Computed values

Compound  Case  Functional  Remark  Result
NH2/chlorinated rutile-TiO2(110) (Cl_t 2.6 nm⁻², Cl_br 2.6 nm⁻²)  intact molecule, surface coverage 0.87 nm^-2  r²SCAN+rVV10  not checked against measurements; depends on the slab's thickness  adsorption energy (negative if bound) -1.54 eV
clean W(110) vs. amorphous SiO2 with 4.1 OH/nm²  initial uptake of HfCl4 after the inhibitor acetylacetone (enol) (100 Pa; a full layer wherever it stays), precursor gas at 10 Pa  transition-state theory on rev-vdW-DF2//r²SCAN+rVV10 (no better than guessing on published processes)  this method missed its lab check on sticking probabilities; first steps on ideal surfaces, not a film's selectivity; one patch of a glass that a learned potential made; the limits are for a further step that takes 1 s or no time; the slab has a lower form; this approach missed its lab check on selectivity; uptake on W(110) is rough  lower limit of log_10[R_uptake(W(110))/R_uptake(SiO2)] at 150 °C -18.5; lower limit of log_10[R_uptake(W(110))/R_uptake(SiO2)] at 250 °C -18.0; lower limit of log_10[R_uptake(W(110))/R_uptake(SiO2)] at 350 °C -17.3; log10(uptake rate on W(110) / uptake rate on SiO2) at 150 °C, upper limit -10.7; log10(uptake rate on W(110) / uptake rate on SiO2) at 250 °C, upper limit -9.2; log10(uptake rate on W(110) / uptake rate on SiO2) at 350 °C, upper limit -7.8
w-Al0.67Sc0.33N:La with La at 8.33% of cation sites  no applied stress, one SQS realization with cell contents Al28Sc16La4N48  LDA  the same calculation in r2SCAN+rVV10 missed its lab check  kt2 (electromechanical coupling) 19.7 %
rutile magnesium fluoride  interstitial Cu (Cu_i)  G0W0 from r²SCAN + r²SCAN relaxation energies  a lower state may be missing; less sure for a partly filled d or f shell; a charge may not be stable; the host's gap may be too narrow; not converged with the cell's size; not checked against measurements  charge-state transition level (+/0) referenced to the VBM 10.01 eV; charge-state transition level (0/-) referenced to the VBM 9.79 eV